[DD-r2SCAN] cuprite cuprous oxide, H_i–Zn_Cu, lowest formation energy configuration for each q (remark: not checked against measurements): trap level E_t − E_v (0/1+) = 0.49 eV, pressure dependence of the (+1/0) level above E_V, d(E_T − E_V)/dP = -2 meV/GPa, d(E_C − E_T)/dp, +1/0 level = 23 meV/GPa
[r2SCAN with HSE06 band edges] rutile titanium dioxide in No. 136, Na_Ti (remark: the host's gap is unsure; the carriers probably lie mostly on the host's atoms): trap level E_t − E_v (1−/1+) = 0.55 eV, trap depth E_c − E_t (1−/1+) = 2.83 eV, trap level E_t − E_v (3−/1−) = 0.55 eV, trap depth E_c − E_t (3−/1−) = 2.82 eV
[HSEsol] bixbyite indium oxide in No. 206, Zr_In–Mg_In, lowest formation energy configuration for each q (remark: not checked against measurements): trap level E_t − E_v (0/1+) = 0.32 eV, pressure dependence of the (+1/0) level above E_V, d(E_T − E_V)/dP = -7 meV/GPa, d(E_C − E_T)/dp, +1/0 level = 41 meV/GPa
[DD-r2SCAN] zinc-blende ZnS, Sc_Zn, spin state with total moment 0 μB for defect charge +1 and 1 μB for defect charge 0: trap level E_t − E_v (0/1+) = 3.25 eV, trap depth E_c − E_t (0/1+) = 0.68 eV [measured: ZnS (phase not stated): defect level below the conduction band = 0.35 eV (for Sc, donor, Zn site)]
[HSE06 + a hydrogenic model with r2SCAN's band mass] wurtzite InN in P63mc, Li on In's site (remark: an unsure finite-size correction; this method missed its lab check): trap level E_t − E_v (1+/2+) = 0.66 eV, trap depth E_c − E_t (1+/2+) = 0.02 eV, trap level E_t − E_v (0/1+) = 0.68 eV, trap depth E_c − E_t (0/1+) = 0.00 eV
[HSE06 hybrid DFT] wurtzite beryllium oxide in No. 186, V_Be–B_Be, lowest formation energy configuration for each q (remark: not checked against measurements): trap level E_t − E_v (1−/0) = 1.89 eV, pressure dependence of the (0/-1) level above E_V, d(E_T − E_V)/dP = 6 meV/GPa, d(E_C − E_T)/dp, 0/-1 level = 44 meV/GPa
[HSE06 hybrid DFT] BN in F-43m, Mg on B's site, in its lowest form at each charge (remark: one charge would lose its carrier to a band; not checked against measurements): trap level E_t − E_v (0/1+) = -0.01 eV, pressure dependence of the (+1/0) level above E_V, d(E_T − E_V)/dP = 0 meV/GPa, d(E_C − E_T)/dp, +1/0 level = 4 meV/GPa
[r2SCAN meta-GGA] cubic diamond (carbon), C_i–Mg_C, lowest formation energy configuration for each q: trap level E_t − E_v (2−/1−) = 3.92 eV, pressure dependence of the (-1/-2) level above E_V, d(E_T − E_V)/dP = 2 meV/GPa, d(E_C − E_T)/dp, -1/-2 level = 3 meV/GPa
[r2SCAN+rVV10] Ti adsorbed on free-standing single-layer TiS3 (remark: depends on the cell's size; the same atoms are lower as another defect; such values missed their lab check): trap level E_t − E_v (0/1+) = 0.21 eV, trap depth E_c − E_t (0/1+) = 0.31 eV, vacuum-aligned ε(+1/0) = -5.38 eV
[HSE06 hybrid DFT] monoclinic hafnium oxide, V_O–C_O, O sites: CN = 4 to Hf, d_avg = 2.20 Å, and CN = 3 to Hf, d_avg = 2.08 Å, M = 0 μB (q = 0), 1 μB (q = -1): trap level E_t − E_v (1−/0) = 4.55 eV, trap depth E_c − E_t (1−/0) = 1.17 eV
[r2SCAN+rVV10 with HSE06 band edges] 3R-indium monoselenide, Fe_i (remark: a lower state may be missing; less sure for a partly filled d or f shell): trap level E_t − E_v (1+/2+) = 0.40 eV, trap depth E_c − E_t (1+/2+) = 0.76 eV, trap level E_t − E_v (0/1+) = 0.96 eV, trap depth E_c − E_t (0/1+) = 0.19 eV
[r2SCAN with HSE06 band edges] InAl3P4 in No. 215, Mn_i, alloy with an ordered atomic arrangement (remark: a lower state may be missing; less sure for a partly filled d or f shell; the host's gap may be too narrow): trap level E_t − E_v (1+/2+) = 1.53 eV, trap depth E_c − E_t (1+/2+) = 0.87 eV, trap level E_t − E_v (0/1+) = 1.99 eV, trap depth E_c − E_t (0/1+) = 0.42 eV
[r2SCAN meta-GGA] alpha-alumina, V_O–La_Al, net spin moment: 0 μB for charge +2, 1 μB for charge +1, metastable defect configuration for charge +1 (remark: this method missed its lab check): trap level E_t − E_v (1+/2+) = 3.55 eV, trap depth E_c − E_t (1+/2+) = 3.60 eV
[r2SCAN with HSE06 band edges] YAG (YAG), Cr_Y (remark: less sure for a partly filled d or f shell; the carriers may be the host's own; a charge may not be stable; the host's gap may be too narrow; this method missed its lab check): trap level E_t − E_v (1+/2+) = 0.57 eV, trap depth E_c − E_t (1+/2+) = 5.69 eV
[HSE06 hybrid DFT] α-quartz silica, V_O–Ge_Si, spin state with total moment 0 μB for defect charge +2 and 1 μB for defect charge +1 (remark: one charge is never the lowest (negative U); an unsure charge correction): trap level E_t − E_v (1+/2+) = 2.28 eV, trap depth E_c − E_t (1+/2+) = 5.54 eV
[r2SCAN+rVV10] Ru on W's site beside an adatom of H in free-standing monolayer 2H-WSe2 (remark: the same atoms are lower as another defect; such values missed their lab check): trap level E_t − E_v (0/1+) = 0.62 eV, trap depth E_c − E_t (0/1+) = 1.08 eV, vacuum-aligned ε(+1/0) = -4.73 eV, trap level E_t − E_v (1−/0) = 1.40 eV, trap depth E_c − E_t (1−/0) = 0.30 eV, vacuum-aligned ε(0/-1) = -3.94 eV
[DD-PBE0 on r2SCAN geometries] additional nickel atom in the amorphous Hf2Si2O5N2 matrix, mean over the most stable site of each cell (remark: not checked against measurements; a learned potential made the glass): trap level E_t − E_v (1+/2+) = 2.68 eV, trap level E_t − E_v (0/1+) = 3.47 eV, trap level E_t − E_v (1−/0) = 3.97 eV
[HSE06 hybrid DFT] HfSiO4 in I41/amd, Zn on Hf's site, net spin 1 μB at charge -1 and 0 μB at charge -2 (remark: one charge is never the lowest (negative U)): trap level E_t − E_v (2−/1−) = 1.06 eV, trap depth E_c − E_t (2−/1−) = 6.18 eV
[HSE06 hybrid DFT] antimonselite (antimony selenide), Ge_Se, substitutional on Wyckoff letter c (multiplicity 4), antimony coordination number 3, mean neighbour distance 2.87 Å: trap level E_t − E_v (2+/4+) = 0.54 eV, trap depth E_c − E_t (2+/4+) = 0.90 eV, trap level E_t − E_v (0/2+) = 0.66 eV, trap depth E_c − E_t (0/2+) = 0.78 eV, trap level E_t − E_v (2−/0) = 1.04 eV, trap depth E_c − E_t (2−/0) = 0.40 eV
[HSE06 on r2SCAN geometries] additional platinum atom in the amorphous Si3N4 matrix, mean over the most stable site of each cell (remark: not checked against measurements; a learned potential made the glass; the guest binds to a flaw of the glass in some cells; charge or spin leaves the guest in some cells): trap level E_t − E_v (1−/0) = 3.02 eV
[HSE06 hybrid DFT] adjacent Nb_Mo–P_S complex in free-standing monolayer 2H-MoS2 (remark: depends on the cell's size; such values missed their lab check): trap level E_t − E_v (0/1+) = -0.16 eV, trap depth E_c − E_t (0/1+) = 2.38 eV, vacuum-aligned ε(+1/0) = -6.53 eV
[G0W0@r2SCAN + r2SCAN+rVV10 relaxation energies] zinc-blende cadmium telluride in No. 216, Al_i (remark: a lower state may be missing; spin-orbit coupling matters here, and is left out; a charge may not be stable; the guest may have taken a host atom's site; not converged with the cell's size; not checked against measurements): trap level E_t − E_v (2+/3+) = 0.90 eV, trap level E_t − E_v (1+/2+) = 0.91 eV
[DD-r2SCAN] wurtzite zinc oxide in No. 186, Au_Zn, lowest formation energy configuration for each q (remark: not checked against measurements): trap level E_t − E_v (0/1+) = 1.28 eV, pressure dependence of the (+1/0) level above E_V, d(E_T − E_V)/dP = -28 meV/GPa, d(E_C − E_T)/dp, +1/0 level = 43 meV/GPa
[G0W0@r2SCAN + r2SCAN relaxation energies] luzonite Ga3AlAs4 in No. 215, Ag_Al, alloy with an ordered atomic arrangement (remark: less sure for a partly filled d or f shell; not converged with the cell's size; not checked against measurements): trap level E_t − E_v (2−/1−) = 0.86 eV